Computed values

## Cu(111) (clean), band of the antisymmetric C-H stretch of CH3 bonded to N (2 modes per cell) at the reacting site after the step SiMe3(NMe2) → SiMe3* + NMe2*, 0.9 nm² surface cell
r2SCAN+rVV10 results
remark: such values missed their lab check in r2SCAN+rVV10; the product may have lower forms
harmonic frequency ω of the band's lowest-frequency mode: 2993 cm-1
highest harmonic normal-mode frequency within the band: 3005 cm-1

## cleavage of the Sc–N bond by H<sub>3</sub>PO<sub>4</sub> in water for the ScCl<sub>2</sub>(H<sub>2</sub>O)-NHSc(OH)<sub>2</sub>(H<sub>2</sub>O) cluster model of ScN, 3 added explicit waters, c(etchant) = 1 mol/L, via initial addition of the new group to the metal
r2SCAN-D4/SMD//B3LYP-D4 results
remark: this method missed its lab check; rough, as its top isn't a saddle; the metal has fewer neighbors than in many solids, so may react far more easily than its film; the metal may hold too few waters; ωB97M-V's barriers on metals are below measured ones; forms with a further bridge, which can be much lower, were left out
ΔG‡ at 25 °C (maximum rise in G from the reactants or any prior on- or off-path minimum): 67.6 kJ mol⁻¹
log10 k (Eyring, per bond, k in s⁻¹, 25 °C, 1 M etchant): 0.9

## the reaction SiH2Br2* → SiH2Br* + Br* on Mo(111)
harmonic transition-state theory on RPBE//rev-vdW-DF2 results
remark: it probably has a faster way to split; the saddle is mainly another motion than the bond's breaking; further bonds break past the saddle
200 °C forward rate constant, log10(k/s⁻¹): 12.3
300 °C forward rate constant, log10(k/s⁻¹): 12.4
400 °C forward rate constant, log10(k/s⁻¹): 12.4
log10 of the backward rate constant in site⁻¹ s⁻¹ at 300 °C and unit coverages: -12.4
log10 of the reactive sticking coefficient at 300 °C: -4.6

## near-interface O interstitial in Si<sub>2</sub>N<sub>2</sub>O/Si(001), 2.6 Å into a-Si<sub>2</sub>N<sub>2</sub>O from interface 2, 3 Si neighbours at q = 0, 3 Si neighbours at q = -2, E<sub>F</sub> = E<sub>VBM</sub>(Si), vs. O<sub>2</sub> molecules
r2SCAN meta-GGA results
remark: one site in one model; not checked against measurements
defect formation energy in charge state 0: -2.87 eV
defect formation energy in charge state -2: 0.01 eV

## an extra Zr atom in amorphous W64B20N16, relaxed from the largest voids, mean over sites
PBEsol on r2SCAN geometries results
remark: not checked against measurements; a learned potential made the glass
E<sub>sol</sub> (ref. bulk Zr): -0.39 eV

## amorphous In-Zn mixed oxide with a molar In-to-Zn ratio of 1:5, Zn atom (bonded to 4 O; 3.52 Å from the defect) at interstitial H (charge +1; as a hydroxyl; nearest metals Zn at 2.4 Å, Zn at 2.5 Å, Zn at 2.5 Å, Zn at 2.6 Å and In at 2.7 Å)
HSE06 on r2SCAN geometries results
remark: such values missed their lab check; a learned potential made the glass
⁶⁷Zn quadrupolar coupling constant C_Q: 26.0 MHz

## diamond (C), substitutional boron paired with substitutional aluminum, charge +1, nearly C3v symmetry, local vibrational mode: the highest of 2
PBEsol at r2SCAN's lattice results
harmonic wavenumber: 1354 cm-1

## amorphous ZrO<sub>2</sub> on an amorphous Al<sub>2</sub>O<sub>3</sub> substrate, Zr atom (bonded to 6 O at 2.05 to 2.60 Å; 2.1 Å from the defect's centre; 1.6 Å into the amorphous ZrO2 from the interface) at an O vacancy (charge 0; 1.8 Å into the amorphous ZrO2 from the interface) in a stack
HSE06 ΔSCF results
remark: atoms' shifts narrowly missed their lab check; one small model of the interface
Zr 3d core-level shift relative to the same atom in the defect-free structure: -1.59 eV

## RhCl(CO)<sub>2</sub>(ad) → Rh(CO)<sub>2</sub>(ad) + Cl(ad) on Al/Rh-terminated RhAl(110) precovered with C<sub>2</sub>H<sub>5</sub> at 4.0 × 10¹⁴ cm⁻², supercell area of 1.01 nm²
harmonic transition-state theory on rev-vdW-DF2 results
remark: this method missed its lab check on clean surfaces' barriers; may be too fast, as any rise to the separated fragments isn't counted
200 °C forward rate constant, log10(k/s⁻¹): 11.8
300 °C forward rate constant, log10(k/s⁻¹): 12.0
400 °C forward rate constant, log10(k/s⁻¹): 12.1
log10 of the reactive uptake coefficient at 300 °C, excluding site blocking by the layer: 0.0

## amorphous In-Ga mixed oxide with a molar In-to-Ga ratio of 1:5, O atom (bonded to 3 Ga; 2.43 Å from the defect) (the lower in shift of 2 such) at an O vacancy (charge +2; the missing O was bonded to 1 In and 2 Ga; nearest metals Ga at 2.2 Å, Ga at 2.4 Å, Ga at 2.8 Å, Ga at 2.8 Å and In at 2.9 Å)
r2SCAN meta-GGA results
remark: not checked against measurements; a learned potential made the glass; without the cell's charged background, about 0.2 eV higher per unit of positive charge; with the core hole its sign may differ
O 1s binding energy shift in the initial-state approximation, relative to the O mean in the pristine film: 0.07 eV
initial-state ΔBE(O 1s) vs. the same atom without the defect: 0.63 eV

## monoclinic ZrO<sub>2</sub>, cobalt incorporated on the zirconium sublattice, charge -1, spin 2, about C1 symmetry, nucleus: O with 1 Co at 1.89 Å and 2 Zr at 2.06 to 2.16 Å, 1.89 Å from the atom with the most spin
HSE06 hybrid DFT results
smallest-magnitude principal value of the ¹⁷O hyperfine tensor: -13.5 MHz
¹⁷O HFC principal value A<sub>ii</sub> (second largest in magnitude): -16.7 MHz
largest-magnitude principal value of the ¹⁷O hyperfine tensor: -27.6 MHz
core-polarisation term of the isotropic ¹⁷O HFCC: 7.29 MHz

## GaP in #216, interstitial Li at the core of the 90° Shockley partial dislocation with P core atoms, Burgers vector 1/6⟨112⟩, line along ⟨110⟩, glide plane (111), core structure: glide set, with the double-period reconstruction, one defect per 15.4 Å of line
r2SCAN meta-GGA results
nearest-neighbor distance of Li at the dislocation core, charge state -1: 2.32 Å
net atomic charge of Li at the dislocation core from Löwdin population analysis, charge state -1: 0.74 e
distance of the lowest-energy site from the dislocation core centre, charge state -1: 1.8 Å
excess Voronoi volume of its most stable site in the clean dislocation core, for charge state -1: 3.5 %